Computed values

With HSE, we obtain for a neutral B monovacancy in monoclinic CsBC<sub>4</sub>N<sub>4</sub> (C2/c, monoclinic) (40-atom host supercell) a theoretical widest gap near the Fermi level of 4.988 eV, a theoretical gap between filled and empty levels of 1.290 eV, a net spin moment of the cell of 1 μB and a largest spin moment on one atom of 0.095 μB. With MACE-MPA-0 (machine-learned potential), we obtain for the orthorhombic CuBa<sub>2</sub>O<sub>3</sub> (100) surface (Immm, orthorhombic) (film 5.6 angstroms in thickness) a surface energy of 1.20 J/m2. Calculations on a neutral Al monovacancy in rhombohedral AlAg<sub>6</sub> (R-3, rhombohedral) (28-atom host supercell) with HISS yield a density of states within about 0.4 eV of the Fermi level of 0.241 states/eV per atom. Calculations on the orthorhombic AgSbS<sub>2</sub> (100) surface (Pnma, orthorhombic) (film 15.4 angstroms in thickness) with GGA-PBEsol yield an ionization energy of 5.46 eV. With HISS, we obtain for the orthorhombic HfCu<sub>2</sub>BaSe<sub>4</sub> (001) surface (I222, orthorhombic) (film 12.7 angstroms in thickness) an electron affinity of 3.08 eV. Calculations on hexagonal MnHf<sub>3</sub>Sc<sub>3</sub>Te<sub>2</sub> (P-62m, hexagonal) with HSEsol yield a net magnetic moment of 0.29 μB/atom. Calculations on ZrTiSe4 (C2/m) with r²SCAN (remark: doubtful: the average over energy may be far from the value at the Fermi level itself, and can even change the other way) yield a density of states within about 0.4 eV of the Fermi level of 0.177 states/eV per atom. With r²SCAN, we obtain for the trigonal Cd<sub>3</sub>S<sub>2</sub>Te (11-20) surface (P3m1, trigonal) (film 6.4 angstroms in thickness) a theoretical smallest direct gap of 1.974 eV. Calculations on a neutral Mg vacancy in Mg2Pt9Sb (P4/mmm) (24-atom cell, from the pure elements) with GGA-PBEsol yield a formation energy of 3.52 eV. With HSE, we obtain for the rhombohedral GaTi<sub>6</sub>C (11-20) surface (R-3, rhombohedral) (film 7.7 angstroms in thickness) a density of states within about 0.2 eV of the Fermi level of 0.725 states/eV per atom. With r2SCAN+SOC, we obtain for K substituting for La in LaCo2BP (I4mm) (1 in 5) a substitution energy of 2.44 eV. Calculations on vanadium incorporated on the Zr sublattice in monoclinic Nb<sub>2</sub>ZrMgO<sub>8</sub> (P2, monoclinic) (1 in every 4 substituted) with r2SCAN+rVV10 yield a net spin moment of the cell of 1 μB and a largest spin moment on one atom of 0.839 μB.